Computed values

Within HSE, a (100)-oriented surface of Cd₂ZnSeTe₂ [#119] (4.4 Å thick film) is found to have an average nearest-neighbor distance ⟨d_NN⟩ of 2.591 Å, a separation of the film's two opposite outermost atomic planes of 2.878 Å and a smallest interatomic separation of 2.568 Å.
Within r²SCAN, the (100) surface of Nb4Pt [C2/m] (19.9 Å film) is found to have an average nearest-neighbor distance ⟨d_NN⟩ of 2.726 Å, a separation of the film's two opposite outermost atomic planes of 18.43 Å and a smallest interatomic separation of 2.633 Å.
Within r²SCAN, a (110)-oriented surface of Pt₃CuAl₂ [#123] (8.0 Å thick film) is found to have an average nearest-neighbor distance ⟨d_NN⟩ of 2.530 Å, a separation of the film's two opposite outermost atomic planes of 6.458 Å and a smallest interatomic separation of 2.424 Å.
Within r²SCAN, a (112̄0)-oriented surface of HfTi₂C₂N [#156] (9.3 Å thick film) is found to have an average nearest-neighbor distance ⟨d_NN⟩ of 2.078 Å, a separation of the film's two opposite outermost atomic planes of 7.901 Å and a smallest interatomic separation of 1.993 Å.
A slab model of the (112̄0) surface of NiF₃ (approximately 10 Å thick, with Cl on the outermost F sites) was studied in GGA-PBEsol, where its average nearest-neighbor distance ⟨d_NN⟩ equals 1.887 Å, its thickness between the outermost atoms equals 11.44 Å and its minimum distance d_min from a substitution site to any atom in the rest of the slab equals 2.372 Å.
Within GGA-PBEsol, a (110) film of Ti2VSn (about 12 Å thick (on the ordered crystal's own axes), with Si for the outermost Sn) is found to have an average nearest-neighbor distance ⟨d_NN⟩ of 2.653 Å, a thickness between the outermost atoms of 9.421 Å and a minimum distance d_min from a substitution site to any atom in the rest of the slab of 2.782 Å.
Within r²SCAN, the (110) surface of Hf2Co4Ga3 [C2/m] (11.1 Å film) (remark: doubtful) is found to have an average nearest-neighbor distance ⟨d_NN⟩ of 2.462 Å, a separation of the film's two opposite outermost atomic planes of 9.925 Å and a smallest interatomic separation of 2.409 Å.
A (100)-oriented surface of In₄GaAs₅ [#119] (8.5 Å thick film) was studied in HSE, where its average nearest-neighbor distance ⟨d_NN⟩ equals 2.575 Å, its separation of the film's two opposite outermost atomic planes equals 7.104 Å and its smallest interatomic separation equals 2.440 Å.
A (100) film of Au3CuIn (about 8 Å thick (on the ordered crystal's own axes), with Sn for the outermost In) was studied in GGA-PBEsol, where its average nearest-neighbor distance ⟨d_NN⟩ equals 2.647 Å, its thickness between the outermost atoms equals 6.400 Å and its minimum distance d_min from a substitution site to any atom in the rest of the slab equals 2.835 Å.
Within HSE, a (100)-oriented surface of Mg₂ZnO₃ [#129] (9.0 Å thick film) is found to have an average nearest-neighbor distance ⟨d_NN⟩ of 2.034 Å, a separation of the film's two opposite outermost atomic planes of 7.512 Å and a smallest interatomic separation of 1.979 Å.
Within HSE, a (112̄0)-oriented surface of BaMnWO₆ [#149] (5.1 Å thick film) is found to have an average nearest-neighbor distance ⟨d_NN⟩ of 1.887 Å, a separation of the film's two opposite outermost atomic planes of 6.634 Å and a smallest interatomic separation of 1.691 Å.
Within GGA-PBEsol, a (010)-oriented surface of ScAgSnS₃ [#63] (13.7 Å thick film) is found to have an average nearest-neighbor distance ⟨d_NN⟩ of 2.483 Å, a separation of the film's two opposite outermost atomic planes of 11.53 Å and a smallest interatomic separation of 2.362 Å.